First-principles data

According to DFT (LDA), VRe (P21/m, No. 11) (remark: doubtful: it includes the strain energy of another functional's geometry) has a structural energy difference relative to the Imma form of 54.80 meV/atom.